Calculated properties

According to PBE, the ordered Mg0.2Zn0.8S(11-20) surface [R3m] (3.9 Å film) has an IP of 6.25 eV.

At the AM05 level, the Ge2NPO(010) surface [Cc] (9.3 Å film) shows an IP of 5.52 eV.

At the HSE06@PBE level, the Ag2InGaSe4(100) surface [I-4] (12.0 Å film) shows an E_vac − E_CBM of 5.01 eV.

According to HSEsol, a slab cut parallel to the (100) plane of zinc oxide (ZnO) (about 11 Å thick, with Cu for the outermost Zn) (remark: doubtful: a missing or small moment may come from starting with too little spin, or none) has a calculated energy band gap of 0.00 eV.

According to PBEsol, a slab cut parallel to the (111) plane of MgZr3 (about 10 Å thick) has an a-axis length of 6.249 Å, a mean distance to the closest neighbouring atom of 2.999 Å and a vertical height h between the lowest and highest atoms of 7.927 Å.

According to PBEsol, V_As (q = 0) (site 4 of 6) in ordered ZrAs1.5P0.5 [Pm] (24-atom cell, from the pure elements) (remark: doubtful: it includes the strain energy of another functional's geometry) has an energy of formation of 2.66 eV.

At the r2SCAN level, the NaMoO2(11-20) surface [R-3m] (8.5 Å film) shows a DOS within ~0.2 eV of EF of 0.327 states/eV per atom.

At the r2SCAN level, the CoCuGe2(100) surface [Pmn21] (8.7 Å film) shows a WF of 4.65 eV.

At the PET-OMAD-S+D3(BJ) (machine-learned potential) level, P substituting for S (site 1 of 4) in WSSe [P3m1] (1 in 16) shows a substitution energy E_sub of 1.45 eV.

At the PBE+D3 level, V_S (q = 0) in Al4TeSe2S [P3m1] (32-atom cell, from the pure elements) (remark: doubtful: it includes the strain energy of another functional's geometry) shows an energy of formation of 3.98 eV.

At the PBEsol level, the Zr2PtZn(110) surface [P4mm] (7.1 Å film) shows a surface energy γ of 1.64 J m-2.

According to PBEsol, calcium ruthenium trioxide (CaRuO3) [I4/mcm] has an enthalpy of formation of -1.86 eV per atom.

At the LAK level, substitutional vanadium on the Ti site in TiCoNiSi3 [R3m] (under -1% of biaxial strain in the (0001) plane (on the ordered crystal's own axes), 1 in 4) (remark: doubtful: it includes the strain energy of another functional's geometry) shows a substitution energy E_sub of 0.12 eV.

According to PBE, the HfNiSi2(100) surface [Pmn21] (7.7 Å film) (remark: doubtful: it includes the strain energy of another functional's geometry) has a surface energy γ of 1.30 J m-2.

At the PBEsol level, the Li3Ga2AlO6(010) surface [C2/m] (8.6 Å film) shows a mean distance to the closest neighbouring atom of 1.934 Å, a z_max − z_min of the slab's atomic positions of 7.126 Å and a minimum nearest-neighbour distance of 1.836 Å.

According to PBEsol, V_Sn (q = 0) in Li2SnN2 [P-3m1] (45-atom cell) has a mean outward relaxation of the nearest neighbours around the defect of 0.154 Å and a largest atomic shift in the host crystal of 0.261 Å.

At the HSE06@PBE level, the (100) facet of silica (SiO2) [I41/amd] (3.5 Å film) shows an IP of 9.47 eV. Experimentally, SiO2 (amorphous) has an ionisation energy of 9.4 eV.

According to PBE+D3, an ultrathin sheet of gamma-zinc chloride (3 layers) has an IP of 7.68 eV.

At the HSE06@PBE level, GaAl2P3 [Imm2] shows a calculated widest band gap in the vicinity of the Fermi level of 2.286 eV and a calculated energy separation between the highest filled and lowest empty states of 2.286 eV.

At the RPBE level, the ordered Zr0.5Ti0.5S(110) surface [P4mm] (4.9 Å film) shows a WF of 3.19 eV.

According to SevenNet-0 (machine-learned potential), the (100) facet of rutile (titanium dioxide) (4.6 Å film) has a surface energy γ of 0.52 J m-2. In experiments on TiO2 (rutile, P42/mnm), the mean surface energy is 2.2 J/m² (anhydrous surface).

At the r2SCAN level, Hg5S3Te2 [Cm] shows an a-axis length of 7.570 Å, a lattice parameter b of 4.370 Å and a lattice constant c of 18.12 Å.

At the PBEsol level, the B2 NiMn(110) surface (4.1 Å film) shows a DOS within ~0.2 eV of EF of 0.667 states/eV per atom, a spin polarisation of the electronic states near the Fermi level of -11.75 % and a maximum atom-resolved spin moment of 3.529 Bohr magnetons.

At the PBEsol level, the (010) surface of Mg2Be4P3N [Cm] (7.0 Å film) shows an IP of 4.86 eV.

At the PBEsol level, W2MoS3O6 [Cmmm] shows a cell volume per atom of 18.2 A^3/atom.

At the PBE+D3(BJ) level, Cd4S3O [P-43m] shows an enthalpy of formation of -0.76 eV per atom.

According to HSE06@PBE, the ordered Hf0.5Zr0.5O2(100) surface [Pmmn] (3.6 Å film) has a calculated energy band gap of 5.53 eV.

At the PET-OMat-S (machine-learned potential) level, ordered Al0.375In0.625N [Cm] shows a mixing energy relative to InN and AlN in the P63mc structure of 48.09 meV/atom.

According to r2SCAN, a neutral As vacancy in MnAs2O6 [P-31m] (27-atom cell, from the pure elements) (remark: doubtful: it includes the strain energy of another functional's geometry) has an energy of formation of 7.61 eV.

At the PBEsol level, the ordered Mg0.25Zn0.75O(11-20) surface [R3m] (8.1 Å film) shows a surface energy γ of 1.13 J m-2.

At the r2SCAN level, zinc metatitanate (ZnTiO3) [Pna21] (remark: doubtful) shows an electron effective mass of 1.88 mₑ.

According to LDA, an ultrathin sheet of 4H-tin disulfide [P63mc] (1 layer) (remark: doubtful: it includes the strain energy of another functional's geometry) has an enthalpy of formation of -0.48 eV per atom.